## MgV2S4O2 in Cm
SCAN results
remark: doubtful: it includes the strain energy of another functional's geometry
mixing enthalpy with respect to C2/m MgV2O6 and C2/m MgV2S6: 54.31 meV/atom